Computed values

* Sr₃N₂ [No. 12]: r2SCAN meta-GGA occupation n_2p per N atom 4.8, band center ε_2p − E_VBM of occupied N states -0.80 eV
* Sr₆MgAl [No. 139]: r2SCAN meta-GGA occupation n_3p per Al atom 3.5, occupied Al 3p band centre relative to EF -0.97 eV